Computed values

- Y2Sc3InN6 (Pmmm), In-site Si (Si(In)), 1 of 4 replaced: r²SCAN lattice constant a 3.314 Å, lattice constant b 4.629 Å, lattice constant c 9.933 Å, mean distance from the doped site to its 6 nearest neighbours 2.195 Å, change in volume per atom -0.266 %
- LiTlZnSe2 (P3m1), Se-site As (As(Se)) (next to 1 Li and 3 Zn), 1 of 12 replaced: r2SCAN+rVV10 lattice constant a 4.147 Å, lattice constant c 7.753 Å, mean distance from the doped site to its 4 nearest neighbours 2.517 Å, change in volume per atom -1.496 %